Simulation summary

## Be2AlPN4 (No. 62)
DFT-r2SCAN results
magnetic moment: 0.00 μ_B/atom

## Te2S (No. 5)
r2SCAN+rVV10 results
magnetic moment: 0.00 μ_B/atom

## Zr5FeAu2 (No. 99)
DFT-r2SCAN results
remark: the magnetic order is undecided
magnetic moment: 0.09 μ_B/atom

## Ta2O4(CO3) (No. 14)
DFT-r2SCAN results
magnetic moment: 0.00 μ_B/atom